Simulation summary

| formula | symmetry | case | functional | result |
|---|---|---|---|---|
| Mg4Rh2Ag3 | P-3m1 | neutral Mg-on-Rh antisite, 36-atom cell | TM | density of states within about 0.4 eV of the Fermi energy 0.340 states/eV per atom |
| SrLa7 | Immm | - | r2SCAN meta-GGA | unit-cell edge length a 3.795 Å; lattice parameter b 11.78 Å; cell length c 14.14 Å; density ρ 5.571 g cm⁻³; average nearest-neighbor distance 3.602 Å; shortest interatomic distance 3.555 Å |